Crystal  Method  Nearest-neighbour O_ads–Ru_surf distance [Å]  Intra-adsorbate C–H bond length [Å]  Intramolecular C–C bond length of the adsorbed species [Å]  Intra-adsorbate C–O bond length [Å]
CH₃CH₂O on Ru(0001)  rev-vdW-DF2  2.15  1.10  1.51  1.45